Calculated properties

| crystal | space group | method | result |
|---|---|---|---|
| SrLa3MgAlO8 | Amm2 | Boltzmann equation in r²SCAN | proportion of κ_L due to wave-like phonon tunnelling at 300 K (Boltzmann equation, r2SCAN) 27.82 %; ratio of largest to smallest principal lattice thermal conductivity at 300 K from the phonon Boltzmann equation at the r²SCAN level 1.34; 300 K lattice thermal conductivity (LTC) in the lowest-κ direction from r2SCAN Boltzmann transport calculations 2.05 W/mK; average phonon linewidth-to-frequency ratio at 300 K from the Boltzmann transport equation with r2SCAN 7.49 %; isotropic average of the lattice thermal conductivity at 300 K at the r2SCAN level 2.49 W/mK |
| 1T-PdSe2 | P-3m1 | Boltzmann equation in r²SCAN+rVV10 | proportion of κ_L due to wave-like phonon tunnelling at 300 K (Boltzmann equation, r2SCAN) 0.34 %; average phonon linewidth-to-frequency ratio at 300 K from the Boltzmann transport equation with r2SCAN 0.53 % |
| LuN₂W | Pnma, orthorhombic | Boltzmann equation in r²SCAN+rVV10 | proportion of κ_L due to wave-like phonon tunnelling at 300 K (Boltzmann equation, r2SCAN) 0.60 %; average phonon linewidth-to-frequency ratio at 300 K from the Boltzmann transport equation with r2SCAN 0.54 % |
| AlO₃Sc perovskite | Pnma, orthorhombic | Boltzmann equation in r²SCAN | proportion of κ_L due to wave-like phonon tunnelling at 300 K (Boltzmann equation, r2SCAN) 5.52 %; ratio of largest to smallest principal lattice thermal conductivity at 300 K from the phonon Boltzmann equation at the r²SCAN level 1.16; 300 K lattice thermal conductivity (LTC) in the lowest-κ direction from r2SCAN Boltzmann transport calculations 10.87 W/mK; r2SCAN average phonon linewidth-to-frequency ratio at 300 K 1.2 %; isotropic average of the lattice thermal conductivity at 300 K at the r2SCAN level 11.74 W/mK |
| AgGaS₄Zn₂ | I-42m, tetragonal | Boltzmann equation in r²SCAN | proportion of κ_L due to wave-like phonon tunnelling at 300 K (Boltzmann equation, r2SCAN) 2.57 %; ratio of largest to smallest principal lattice thermal conductivity at 300 K from the phonon Boltzmann equation at the r²SCAN level 1.17; 300 K lattice thermal conductivity (LTC) in the lowest-κ direction from r2SCAN Boltzmann transport calculations 4.23 W/mK; average phonon linewidth-to-frequency ratio at 300 K from the Boltzmann transport equation with r2SCAN 1.70 %; κ_l,avg (300 K, phonon BTE, r2SCAN) 4.72 W/mK |
| AlCu₂InS₂Se₂ | C2, monoclinic | Boltzmann equation in r²SCAN | proportion of κ_L due to wave-like phonon tunnelling at 300 K (Boltzmann equation, r2SCAN) 1.85 %; ratio of largest to smallest principal lattice thermal conductivity at 300 K from the phonon Boltzmann equation at the r²SCAN level 1.19; 300 K lattice thermal conductivity (LTC) in the lowest-κ direction from r2SCAN Boltzmann transport calculations 4.62 W/mK; average phonon linewidth-to-frequency ratio at 300 K from the Boltzmann transport equation with r2SCAN 2.85 %; isotropic average of the lattice thermal conductivity at 300 K at the r2SCAN level 5.05 W/mK |
| Ca₂O₅U | C2/c, monoclinic | Boltzmann equation in r²SCAN | proportion of κ_L due to wave-like phonon tunnelling at 300 K (Boltzmann equation, r2SCAN) 9.52 %; ratio of largest to smallest principal lattice thermal conductivity at 300 K from the phonon Boltzmann equation at the r²SCAN level 1.37; minimum over directions of the r2SCAN lattice thermal conductivity (LTC) at 300 K 3.87 W/mK; average phonon linewidth-to-frequency ratio at 300 K from the Boltzmann transport equation with r2SCAN 2.35 %; κ_l,avg (300 K, phonon BTE, r2SCAN) 4.49 W/mK |
| CaN₂Zr | R-3m, rhombohedral | Boltzmann equation in r²SCAN | proportion of κ_L due to wave-like phonon tunnelling at 300 K (Boltzmann equation, r2SCAN) 2.05 %; ratio of largest to smallest principal lattice thermal conductivity at 300 K from the phonon Boltzmann equation at the r²SCAN level 1.70; 300 K lattice thermal conductivity (LTC) in the lowest-κ direction from r2SCAN Boltzmann transport calculations 8.65 W/mK; average phonon linewidth-to-frequency ratio at 300 K from the Boltzmann transport equation with r2SCAN 2.24 %; isotropic average of the lattice thermal conductivity at 300 K at the r2SCAN level 12.68 W/mK |
| CdMg₃Se₄ | P-43m, cubic | Boltzmann equation in r²SCAN | proportion of κ_L due to wave-like phonon tunnelling at 300 K (Boltzmann equation, r2SCAN) 1.36 %; ratio of largest to smallest principal lattice thermal conductivity at 300 K from the phonon Boltzmann equation at the r²SCAN level 1.00; 300 K lattice thermal conductivity (LTC) in the lowest-κ direction from r2SCAN Boltzmann transport calculations 9.35 W/mK; r2SCAN average phonon linewidth-to-frequency ratio at 300 K 0.8 %; κ_l,avg (300 K, phonon BTE, r2SCAN) 9.35 W/mK |
| Cu2CdSiSe4 | Pmn21 | Boltzmann equation in r²SCAN | proportion of κ_L due to wave-like phonon tunnelling at 300 K (Boltzmann equation, r2SCAN) 4.31 %; ratio of largest to smallest principal lattice thermal conductivity at 300 K from the phonon Boltzmann equation at the r²SCAN level 1.35; 300 K lattice thermal conductivity (LTC) in the lowest-κ direction from r2SCAN Boltzmann transport calculations 2.31 W/mK; average phonon linewidth-to-frequency ratio at 300 K from the Boltzmann transport equation with r2SCAN 3.34 %; isotropic average of the lattice thermal conductivity at 300 K at the r2SCAN level 2.81 W/mK |
| BaO₂Zn | P3₁21, trigonal | Boltzmann equation in r²SCAN | proportion of κ_L due to wave-like phonon tunnelling at 300 K (Boltzmann equation, r2SCAN) 9.00 %; ratio of largest to smallest principal lattice thermal conductivity at 300 K from the phonon Boltzmann equation at the r²SCAN level 1.15; 300 K lattice thermal conductivity (LTC) in the lowest-κ direction from r2SCAN Boltzmann transport calculations 2.74 W/mK; average phonon linewidth-to-frequency ratio at 300 K from the Boltzmann transport equation with r2SCAN 3.20 %; isotropic average of the lattice thermal conductivity at 300 K at the r2SCAN level 2.9 W/mK |
| fergusonite GdNbO₄ | - | Boltzmann equation in r²SCAN | proportion of κ_L due to wave-like phonon tunnelling at 300 K (Boltzmann equation, r2SCAN) 8.21 %; average phonon linewidth-to-frequency ratio at 300 K from the Boltzmann transport equation with r2SCAN 2.42 % |